acetone adsorbed on α-quartz SiO2(0001) with 9.7 geminal silanols per nm², coverage 0.70 per nm², intact / RPBE-D3//r2SCAN+rVV10 (remark: the same calculation in r2SCAN+rVV10 missed its lab check) / adsorption energy (negative if bound) -0.44 eV
1,3-cyclohexadiene adsorbed on Ni(111), chd: 1,3-cyclohexadiene / optB88-vdW//rev-vdW-DF2 (remark: the same calculation in rev-vdW-DF2 missed its lab check) / adsorption energy (negative if bound) -1.71 eV / formation energy (against CH4(g) and H2(g)) 4.79 eV
SbH₃/hydroxylated α-Al₂O₃(0001), bridging OH density 15.3 nm⁻², molecular adsorbate, areal density 0.73 nm⁻² / RPBE-D3//r2SCAN+rVV10 (remark: not checked against measurements) / adsorption energy (negative if bound) -0.43 eV
CpH adsorbed on Ir(211) / r2SCAN+rVV10//rev-vdW-DF2 (remark: the same calculation in rev-vdW-DF2 missed its lab check) / adsorption energy (negative if bound) -3.75 eV / formation energy (against CH4(g) and H2(g)) 3.01 eV
Al(C2H5)3 adsorbed on Al-terminated θ-CuAl2(001) precovered with 15.7 Al per nm², surface cell area 1.46 nm² / rev-vdW-DF2 (remark: this method missed its lab check on clean surfaces) / adsorption energy (negative if bound) -1.17 eV / change in adsorption energy from the clean surface (positive if weaker) 0.06 eV
EtSH adsorbed on Si(111), with one CH3 on each top Si atom, molecular adsorbate, areal density 0.87 nm⁻² / ωB97M-V//r2SCAN+rVV10 (remark: not checked against measurements) / adsorption energy (negative if bound) -0.29 eV
Rh(111) with adsorbed BF₃ / optB88-vdW//rev-vdW-DF2 (remark: the same calculation in rev-vdW-DF2 missed its lab check) / adsorption energy (negative if bound) -0.28 eV / formation energy (against HF(g), BH3(g) and H2(g)) -4.51 eV
Cu(111) with adsorbed CF₄ / RPBE//rev-vdW-DF2 (remark: the same calculation in rev-vdW-DF2 missed its lab check) / adsorption energy (negative if bound) 0.08 eV / formation energy (against HF(g), CH4(g) and H2(g)) 3.05 eV
W(CO)₆ on the clean TiN(111) surface, Ti-terminated, molecular adsorbate, areal density 1.08 nm⁻² / rev-vdW-DF2 (remark: the same calculation in r2SCAN+rVV10 missed its lab check) / adsorption energy (negative if bound) -9.66 eV
trifluoroacetylacetone (enol) adsorbed on bare CoSi2(111), ending in a Si-Co-Si trilayer, coverage 0.91 per nm², intact / rev-vdW-DF2 (remark: not checked against measurements; distant slab atoms move, so it may depend on the cell's size) / adsorption energy (negative if bound) -1.29 eV
SiMe3Cl adsorbed on Ru(0001), with a full layer of H in fcc hollows, coverage 0.99 per nm², intact / vdW-DF2 (remark: not checked against measurements) / adsorption energy (negative if bound) -0.37 eV
ZrBr4 adsorbed on Si-terminated ZrSi2(021) (axes c < a < b) / optB88-vdW//rev-vdW-DF2 (remark: the same calculation in rev-vdW-DF2 missed its lab check) / adsorption energy (negative if bound) -1.71 eV / formation energy (against Zr(s), HBr(g) and H2(g)) -7.54 eV